Calculated properties

Q: What does DFT (r2SCAN) give for SrNb2S6 in C2/m?
A: The formation energy from the elements is -1.3 eV/atom.

Q: What does DFT-PBEsol give for HfZr2N2 in Immm?
A: The bulk modulus K is 202 GPa.

Q: What does DFT (LDA) give for rhombohedral Mg4STe3 in R3m?
A: The me* is 0.21 m0.

Q: What does DFT (LDA) give for tetragonal Cu2BaAs2 in P4/nmm ([001]–[100] shear strain: +3.6%)?
A: The calculated bandgap energy is 0.0 eV.

Q: What does r2SCAN+rVV10 give for monoclinic Sn2TiSe6 in C2/m (under biaxial strain of -1% in the (001) plane)?
A: The average volume per atom is 25 Å3/atom.

Task: estimate the DFT (r2SCAN) result for cubic Al4Cr in Im-3m (remark: without LO-TO splitting).
Answer: ω_max(Γ) 419 cm^-1

Q: What does DFT (r2SCAN) give for AgGaSn2 in P4/mmm?
A: The ρ is 7.720 g/cm^3, the mean nearest-neighbour (NN) spacing is 3.094 angstrom, the cell length a is 3.275 angstrom, the lattice constant c is 8.325 angstrom and the average Ga-site bond length (12 nearest neighbors) is 3.193 angstrom.

Q: What does PBEsol+SOC give for cubic GaAu7 in Fm-3m (remark: doubtful: it includes the strain energy of another functional's geometry)?
A: The formation energy from the elements is 0.0 eV/atom.